Calculated properties

CdI2-type hafnium disulphide, biaxially strained by +1.5% in the (0001) plane
functional: rev-vdW-DF2
calculated direct band gap: 1.767 eV

Zr2InN (space group P63/mmc), -0.75% biaxial strain in the (0001) plane
functional: HSE06
remark: without LO-TO splitting
maximum zone-center phonon frequency (no LO-TO splitting): 537 cm⁻¹